Calculated properties

Sb2Se3 [P-3m1]
functional: HSE06
calculated band gap: 0.42 eV
expt.: Sb2Se3 (Pnma): band gap 1.2 eV (300 K)